{"formula": "Zr10CrSb4As", "sg": "I422", "xc": "r2SCAN", "magnetic moment [μB/atom]": 0.0}
{"formula": "GaTi5S8", "sg": "Cm", "xc": "r2SCAN", "magnetic moment [μB/atom]": 0.0}